cubic NiSi2 (Fm-3m), W diffusing by the vacancy mechanism, substitutional on the Ni site, paired with V_Ni / optB86b-vdW on r2SCAN geometries (remark: not checked against measurements; activation energies built on it missed their lab check) / migration barrier (in all three dimensions): 3.14 eV / top of the highest hop in which the guest moves (above the lowest guest-vacancy pair): 3.14 eV
diffusion of the pair of substitutional S and a vacancy on Al sites along the Σ11 (113)[1-10] symmetric tilt grain boundary in L12 Al3Sc / DFT (PBEsol) (remark: not checked against measurements; a lower path may exist) / migration barrier (along [1-10]): 1.36 eV / migration barrier (along [33-2]): 1.71 eV / migration barrier in the easiest direction minus the bulk's: 0.01 eV / migration barrier in the easiest direction minus the bulk's, plus the segregation energy: -0.84 eV
hexagonal NbN (P-6m2), diffusion of interstitial In / optB86b-vdW on r2SCAN geometries (remark: not checked against measurements) / migration barrier (in all three dimensions): 2.71 eV / solution energy at the highest saddle (against bulk In): 16.64 eV
cubic IrAl (Pm-3m), K diffusing by the vacancy mechanism, substitutional on the Ir site, paired with V_Ir / PBEsol on r2SCAN geometries (remark: not checked against measurements; an upper bound; activation energies built on it missed their lab check) / migration barrier (in all three dimensions): 4.60 eV / top of the highest hop in which the guest moves (above the lowest guest-vacancy pair): 1.01 eV